* quartz (SiO2) (space group P3221), substitutional C impurity at the Si site (CSi), charge 0, atom: O with 1 C at 1.40 Å and 1 Si at 1.64 Å, 1.4 Å from the defect: r2SCAN meta-GGA net Bader charge on O in the ground state -1.39 e, defect-induced change in the Bader charge on oxygen 0.23 e
* monoclinic HfO2 (space group P21/c), vacancy–In defect pair (VO–InHf), charge -1, on the O site with 3 Hf at 2.04 to 2.14 Å: r2SCAN meta-GGA Bader atomic charge at a single O site (distance to defect centre: 2.9 Å) -1.32 e, Bader charge on a single O atom at 3.0 Å from the defect centre, the lower of 2 distinct values there -1.38 e, q_Bader(O) at 3.0 Å from the defect centre (mean of 2 atoms, higher-valued of 2 distinct sets there) -1.31 e, Bader atomic charge at a single O site (distance to defect centre: 3.1 Å) -1.36 e, q_Bader(O) averaged over 2 atoms 3.6 Å from the defect center -1.31 e, Bader atomic charge at a single O site (distance to defect centre: 3.7 Å) -1.36 e
* monoclinic ZrO2 (space group P21/c), Mg on Zr's site, charge 0: r2SCAN meta-GGA Bader atomic charge at a single O site (distance to defect centre: 3.6 Å) -1.31 e, Bader atomic charge at a single Zr site (distance to defect centre: 3.7 Å) 2.63 e, Bader atomic charge at a single Zr site (distance to defect centre: 3.8 Å) 2.64 e, Bader atomic charge at a single O site (distance to defect centre: 4.6 Å) -1.31 e
* hydroxylated α-Al2O3(0001), with 15.3 bridging OH per nm², surface O atom (bonded to H and 2 Al, and to Hf of the adsorbate; donating 2 H bonds to O; level with the adsorbate-free surface's top heavy atom; one of 3 alike) beside intact adsorbed HfI4, coverage 0.73 per nm²: r2SCAN on r2SCAN+rVV10 geometries O Bader charge (ground state) -1.48 e, Q_Bader of O (final state, incl. core-hole charge) -0.94 e, range of initial-state O 1s core-level shifts among like atoms (max − min) 0.17 eV
* monoclinic Ga2O3, N–N defect pair (NO–NO), charge 0, on the O site with 3 Ga at 1.84 to 1.94 Å: r2SCAN meta-GGA q_Bader(O) averaged over 2 atoms 5.1 Å from the defect center -1.31 e
* amorphous InGaZnO4 with 6.9 OH per nm², O atom (bonded to C and Si; accepting an H bond from O; one of 3 alike) of intact adsorbed Si(OEt)4, coverage 0.86 per nm²: r2SCAN on r2SCAN+rVV10 geometries (remark: one small patch, and a learned potential made the glass; the surface is metastable, as it has a lower form; partly dissociated, with a bond stretched by over 18%; a bond of the surface opens) O Bader charge (ground state) -1.36 e, Q_Bader of O (final state, incl. core-hole charge) -0.79 e, gain in QTAIM electron population of the adsorbate due to the core hole (exaggerates the charge transfer) 0.13, range of initial-state O 1s core-level shifts among like atoms (max − min) 0.18 eV
* sinoite (Si2N2O), H–vacancy defect pair (H_i–Va_Si), charge -3, atom: O with 1 H at 1.00 Å and 1 Si at 1.59 Å, 1.0 Å from the defect: r2SCAN meta-GGA net Bader charge on O in the ground state -1.53 e, defect-induced change in the Bader charge on oxygen 0.11 e